DFT results

We ran LDA on monoclinic CoNi3GeSi3 in Pm (under 6 GPa pressure) and found that its density of states within about 0.2 eV of the Fermi energy is 0.269 states/eV per atom.
We ran PBEsol on monoclinic Fe2Ni in C2/m (+1% biaxial (001) strain at constant perpendicular cell length) and found that its density of states within about 0.2 eV of the Fermi energy is 0.924 states/eV per atom, its spin polarisation in the vicinity of the Fermi level is -20.40 %, its largest atomic spin magnetic moment is 2.515 μ_B, its strain energy is 2.581 meV/atom and its average in-plane stress (tensile positive) is 3.663 GPa.
We ran optB88-vdW on hexagonal HfMoN2 in P-6m2 and found that its density of states within about 0.2 eV of the Fermi energy is 0.651 states/eV per atom.
We ran PBEsol on orthorhombic Ag5CuGaSn in Pmm2 and found that its density of states within about 0.2 eV of the Fermi energy is 0.273 states/eV per atom.